Calculated properties

* sapphire (aluminum oxide), Os replacing Al (Os(Al)), charge +2, spin 3/2, about C3 symmetry, nucleus: Os with 6 O at 1.91 to 1.96 Å, part of the defect and with the most spin: r2SCAN on HSE06 geometries (remark: transition-metal guests' couplings missed their lab check; the orbital term is left out, and may be large; the isotropic part lacks core polarization; in a test radical the isotropic part was over 25% off the all-electron value) axial ¹⁸⁹Os hyperfine coupling b (A∥ = a + 2b) 0.75 MHz